Crystal  Symmetry  Case  Theory  Remark  Result
elementary step CH3NCH* → CH3N* + CH* over Al/Cu-terminated CuAl2(101) (θ phase)  -  -  rev-vdW-DF2  a lower path, on which other bonds change too, may exist  carbon-nitrogen distance in the activated complex (bond being broken) 1.93 Å; magnitude of the imaginary vibrational wavenumber at the saddle point, slab kept rigid 343 1/cm; q_Bader(ads) at the TS -2.21 e; zero-point energy correction to the forward activation energy -0.09 eV
clean Si(001)-2×1  -  band of the scissor of GeH2 bonded to two Ge (mixed with the scissor of GeH2 bonded to Ge; one mode per cell) at the reacting site after the step Ge2H6(g) → Ge2H5* + H* (at the two atoms of one dimer (bare Ge and bare Ge)), 2.4 nm² cell  DFT (PBEsol)  not checked against measurements; the product may have lower forms  absolute IR intensity A per cell (E-field perpendicular to the surface) 39 km/mol
an S vacancy with added N near the interface of amorphous HfO2 on monolayer WS2  -  1.5 Å into the monolayer WS2 from interface 1  HSE06+D3(BJ)  one site in one model  total spin magnetization in charge state +1 0.00 Bohr magnetons; nearest-neighbor distance of the N atom, to W, charge state +1 1.979 Å; intrinsic atomic orbital (IAO) partial charge of N in charge state +1 -0.62 e
adsorbate-free Ir(111)  -  surface Ir atom (bonded to 9 Ir, and to Ta of the adsorbate; 0.1 Å above the adsorbate-free surface's top heavy atom) beside intact adsorbed Ta(NtBu)(NEt2)3, surface concentration Γ = 0.63 nm⁻²  PBEsol ΔSCF on r2SCAN+rVV10 geometries  its lab check passed, but had no case like this  Ir 4f7/2 core-level binding energy (CLBE, Fermi-level reference, aligned to one measured peak) 60.44 eV; ΔBE(Ir 4f7/2) vs. the substrate peak -0.37 eV
(2×2)-O/Ru(0001), 0.25 ML in hcp hollow sites  -  band of the C-C stretch of CH3 bonded to C (2 modes per cell) at the reacting site after the step ZnEt2 → ZnEt* + Et*, cell area 1.0 nm²  DFT (PBEsol)  the product may have lower forms  d_avg of the bonds involved in the stretching mode 1.516 Å
α-gallium nitride  -  manganese-sulfur pair (MnGa–SN), net magnetization 4 μB (q = +1), 5 μB (q = 0), metastable geometry for q = +1  HSE06 + one-dimensional multiphonon theory  the carrier changes its orbital on the way; other routes probably dominate; such values missed their lab check badly, and real capture can be far faster  electron-capture cross section of the +1 charge state at 300 K, direct multiphonon process 2.3e-19 cm²; electron-capture cross section of the +1 charge state at 150 K, direct multiphonon process 8.9e-20 cm²; electron-capture cross section of the +1 charge state at 450 K, direct multiphonon process 9.5e-19 cm²; direct multiphonon rate coefficient for electron capture at T = 300 K into the defect with initial charge q = +1 6.1e-12 cm³/s; thermal activation energy of σn near 300 K, electron capture at q = +1 0.07 eV
clean MgO(100) surface  -  C atom (in C4F5; bonded to C and F, and to O of the surface) of reacted hexafluorobutadiene (split into C4F5 (on Mg and O) and F (on Mg)), surface concentration Γ = 0.71 nm⁻²  r2SCAN on r2SCAN+rVV10 geometries  other products may be lower  net Bader charge of the carbon atom in the ground state 1.41 e; atoms-in-molecules (AIM) charge on C with the core vacancy present and its charge counted 0.26 e; ΔN_Bader of the adsorbate (core-hole state minus ground state, overestimates charge transfer) 0.85
N on O's site near the interface of SiO2 on Si(001)  -  a-SiO2 side, 5.5 Å from interface 2, site with 2 Si nearest neighbors  hybrid DFT (HSE06)  one site in one model  total spin magnetization in charge state 0 1 Bohr magnetons; nearest-neighbor distance of the N atom, to Si, charge state 0 1.693 Å; intrinsic atomic orbital (IAO) partial charge of N in charge state 0 -0.80 e; largest Hirshfeld-projected spin on any one atom, an N atom, charge state 0 0.75 Bohr magnetons
luzonite Ga0.75Al0.25As  -  carbon atom occupying a gallium lattice site (CGa), ordered alloy  hybrid DFT (HSE06)  this method missed its lab check  most positive stable charge state 1 e; lowest charge state that is stable -1 e
gaseous Fe(CO)3(thf)⁺  -  quartet, cation of: tricarbonyl(tetrahydrofuran)iron  ωB97X-D3(BJ)  a ground state's spin is unsure  vibrational zero-point energy 3.866 eV
gaseous ZnEt2(thf)  -  name: diethyl(tetrahydrofuran)zinc  binary-encounter-Bethe (BEB) theory on G0W0 levels//ωB97X-D3(BJ)  not checked against measurements  10 eV total electron ionisation (EI) cross-section 0.408 Å²; 12 eV total electron ionisation (EI) cross-section 1.17 Å²; 15 eV total electron ionisation (EI) cross-section 4.00 Å²; 20 eV total electron ionisation (EI) cross-section 9.80 Å²; 30 eV total electron ionisation (EI) cross-section 18.6 Å²; 50 eV total electron ionisation (EI) cross-section 26.1 Å²
Al2O3 on cation-terminated In0.5Ga0.5As(001)  -  O atom (bonded to 3 Al at 1.78 to 1.87 Å; 2.9 Å from the defect's centre; 2.3 Å into the amorphous Al2O3 from the interface) at a Ga dangling bond (backed by two As and one O) with added OH (charge 0; 0.2 Å into the amorphous Al2O3 from the interface) in a stack  HSE06 ΔSCF  atoms' shifts narrowly missed their lab check; one small model of the interface; the alloy is an ordered stand-in  O 1s CLS vs. mean BE inside defect-free a-Al2O3 -0.06 eV
ZrO2 in the polar orthorhombic Pca2_1 phase  -  on a (101) polar-phase template at +2% epitaxial strain, each phase in its own minimum-energy orientation  DFT (PBEsol)  not checked against measurements  pseudocubic short-axis length 5.078 Å; median of the three pseudocubic lattice parameters 5.152 Å; longest pseudocubic lattice constant 5.265 Å
intermediate in the gas-phase oxidative addition of HBr to Mo(CO)5 to give MoHBr(CO)5  -  total spin 0, having both the existing and the new bonds  ωB97X-V  -  overall charge on the first reactant's atoms by Hirshfeld (stockholder) partitioning -0.08 e
single Co adatom on Mo(110) with Sb in a quarter of its top layer  -  -  RPBE  the same calculation in r2SCAN+rVV10 missed its lab check on metal adatoms; the adatom is metastable, as it's lower once it enters or rearranges the surface; functionals disagree on its spin; the added element's arrangement is assumed  atomic adsorption energy with respect to the isolated atom (negative means binding) -3.253 eV
Si3H8* → SiH3SiHSiH3* + H* step on Si-terminated Mo3Si(110) at a N(CH3)2 precoverage of 3.7 nm⁻²  -  surface cell area 1.35 nm²  harmonic transition-state theory on RPBE//rev-vdW-DF2  the layer rearranges into a higher form than its reference, and a lower one may exist; the search may have missed a lower arrangement of the layer  log10 of the reactive sticking probability at 300 °C, assuming no blocking by the layer -6.0
amorphous oxide of In and Zn in the atomic ratio 2:1  -  In atom (bonded to 5 O; 3.50 Å from the defect) at an O vacancy holding two H (charge 0; as two H on metals; the missing O was bonded to 4 In; nearest metals In at 2.1 Å, In at 2.3 Å, In at 2.4 Å, In at 2.8 Å and Zn at 3.7 Å)  DFT (r2SCAN)  not checked against measurements; a learned potential made the glass; with the core hole its sign may differ  initial-state In 1s core-level shift (CLS) from the mean In binding energy in the defect-free film -0.18 eV; initial-state In 1s core-level binding energy shift relative to the same atom in the defect-free structure -0.10 eV
monoclinic hafnia  P21/c  scandium-yttrium pair (ScHf–YHf), spin-1/2 center with charge -1 and roughly C1 symmetry  r2SCAN on HSE06 geometries  this charge is never the stable one  combined contribution of all hafnium atoms to the net spin magnetisation -0.04 electrons; combined contribution of all oxygen atoms to the net spin magnetisation 1.05 electrons; combined contribution of all scandium atoms to the net spin magnetisation -0.01 electrons; combined contribution of all yttrium atoms to the net spin magnetisation 0.00 electrons
intermediate in the aqueous cleavage of the Si-H bond of SiH(SiH3)F-H (a cluster model of silicon) by HF2⁻  -  3 further explicit waters, etchant at 1 mol/L, associative path; at this point: adduct  B3LYP-D4/C-PCM  -  Si(central)–H(leaving) bond length 1.485 Å
individual O atom on an uncovered TiC(100) substrate  -  -  transition-state theory on RPBE with r2SCAN+rVV10's prefactor  the same calculation in r2SCAN+rVV10 missed its lab check on barriers  site-to-site jump frequency per path along the easiest direction at 25 °C 8.5e-11 s⁻¹; site-to-site jump frequency per path along the easiest direction at 100 °C 3.6e-06 s⁻¹; site-to-site jump frequency per path along the easiest direction at 250 °C 0.68 s⁻¹; site-to-site jump frequency per path along the easiest direction at 400 °C 580 s⁻¹
cubic gallium arsenide  -  silicon-vacancy pair (SiAs–VGa), charge -1, spin 1/2, about Cs symmetry, nucleus: Ga with 4 As at 2.45 to 2.47 Å, 2.46 Å from the atom with the most spin, mean of 2 alike  DD-PBE0 on HSE06 geometries  this charge is never the stable one; the isotropic part lacks core polarization  ⁶⁹Ga isotropic hyperfine coupling -29.8 MHz; anisotropic part (A∥ − a_iso)/2 of the ⁶⁹Ga hyperfine interaction 5.41 MHz
a free-standing (101) film of 6 cation layers cut from tetragonal (P42/nmc) HfO2  -  indexed on a 3.6 × 3.6 × 5.2 Å cell, bare, doped with 1 Mg for Hf and 1 O vacancy per 45 Å² cell, dopants in the outermost cation layer  r2SCAN+rVV10  not checked against measurements; includes the doped film's leaving its phase  mean doping-induced bond-vector change in cation layer 1 from the dopant-side face 0.54 Å; mean doping-induced bond-vector change in cation layer 2 from the dopant-side face 0.49 Å; mean doping-induced bond-vector change in cation layer 3 from the dopant-side face 0.50 Å; mean doping-induced bond-vector change in cation layer 4 from the dopant-side face 0.50 Å; mean doping-induced bond-vector change in cation layer 5 from the dopant-side face 0.50 Å; mean doping-induced bond-vector change in cation layer 6 from the dopant-side face 0.49 Å
P diffusion along the coincident-site Rh(111)/TaN(0001) heterointerface (N-terminated, WC-type TaN)  -  lattices matched 16:13 by surface cells, in-plane rotation 13.9°, TaN lattice strained to fit by 1.5% and 1.5%  DFT (PBEsol)  the same calculation in r2SCAN missed its lab check; an idealized interface  energy difference between substitutional P and the most stable state of P there 0.00 eV; E(P_Rh + V_Rh pair) − E(most stable P state there) 0.16 eV
amorphous oxide of In and Ga in the atomic ratio 2:1  -  Ga atom (neighbours O at 1.87, 1.91, 1.92, 1.92 and 2.17 Å; nearest metal Ga at 2.94 Å; 3.84 Å from the defect) at interstitial H (charge +1; as a hydroxyl; nearest metals In at 2.3 Å, In at 2.6 Å, In at 2.7 Å, In at 2.7 Å and Ga at 3.0 Å)  r2SCAN ΔSCF  not checked against measurements; a learned potential made the glass; without the cell's charged background, about 0.2 eV higher per unit of positive charge  Ga 2p core-level binding energy shift relative to the Ga average in the defect-free film 0.04 eV
monoclinic gallium(III) oxide  -  rhenium atom occupying a gallium lattice site (ReGa), charge +2, spin 1, on the Ga site with 6 O at a mean 2.00 Å, about C1 symmetry, nucleus: Ga with 4 O at 1.82 to 1.87 Å, 3.4 Å from the atom with the most spin  DD-PBE0 on HSE06 geometries  -  nuclear quadrupole coupling constant (NQCC) of gallium-69 20.8 MHz; N↑ − N↓ in the atom's Voronoi cell 0.006 electrons
SiH3CH3* dissociation to CH3* and SiH3* on the Si-terminated CoSi2(111) surface at a precoverage of 5.4 Co nm⁻²  -  surface cell area 1.12 nm²  optB88-vdW//rev-vdW-DF2  the same calculation in rev-vdW-DF2 missed its lab check on clean surfaces' barriers; an adsorbed state may be short-lived; it may split as it lands; only an estimate, as no saddle converged  energy barrier for the surface reaction from the adsorbed initial state 0.81 eV
zinc blende Zn0.67Mg0.33O with Al on 8.33% of the cation sites and compensating vacancies on 4.17% of the cation sites  -  stress-free, one quasi-random Zn26Mg16Al4O48 cell  DFT-LDA  not checked against measurements  total energy difference with respect to the wurtzite phase 31.8 meV per formula unit
Al  Fm-3m  randomly placed Ta atoms on Al sites, 12.0 per 100 lattice sites  DFT (PBEsol)  -  shortest Ta–Ta distance 2.75 Å; shortest Ta–Al distance 2.72 Å; shortest Al–Al distance 2.69 Å
reaction SiH2Cl2* → SiH2Cl* + Cl* on Ni-terminated δ-Ni2Si(100) (axes b < a < c) precovered with 5.7 Cl per nm²  -  surface cell area 1.05 nm²  RPBE//rev-vdW-DF2  not checked against measurements; the layer rearranges into a higher form than its reference, and a lower one may exist  energy change of the surface reaction, each species adsorbed on its own 0.02 eV
Ga vacancy near the interface of coherently strained Al0.25Ga0.75N on GaN(0001)  -  Ga-polar (0001) GaN/Al0.25Ga0.75N interface 1, 4.2 Å into the Al0.25Ga0.75N, site with 4 N bonds  HISS  one site in one model; the defect moves or rebonds away from this site; not converged with the cell's size; a broken-symmetry spin state; the same calculation in HSE06 missed its lab check  U_eff = E(q+1) + E(q−1) − 2E(q) at q = +2 -1.00 eV
amorphous 4:1:1 indium-gallium-zinc oxide  -  In atom (bonded to 6 O; 3.96 Å from the defect) at interstitial H (charge +1; as a hydroxyl; nearest metals Zn at 2.5 Å, In at 2.6 Å, In at 2.6 Å, In at 3.3 Å and Zn at 3.4 Å)  DFT (r2SCAN)  not checked against measurements; a learned potential made the glass; without the cell's charged background, about 0.2 eV higher per unit of positive charge; with the core hole its sign may differ  initial-state In 1s core-level shift (CLS) from the mean In binding energy in the defect-free film 0.00 eV; initial-state In 1s core-level binding energy shift relative to the same atom in the defect-free structure 0.05 eV
Sn–O bond cleavage in SnF3-OSn(OH)3 (a cluster model of SnO2) by OH⁻ in aqueous solution  -  hydrolysis in 1 M etchant with 3 extra explicit solvent waters  ωB97M-V/SMD//B3LYP-D4  this method missed its lab check; the change with temperature is unreliable; the metal has fewer neighbors than in many solids, so may react far more easily than its film; the metal may hold too few waters; ωB97M-V's barriers on metals are below measured ones; forms with a further bridge, which can be much lower, were left out  Gibbs free energy of activation ΔG‡ at 80 °C for the greatest climb from the reactants or any previously reached minimum 69.9 kJ/mol; lg(k/s⁻¹) per bond from Eyring theory at 80 °C and c(etchant) = 1 mol/L 2.5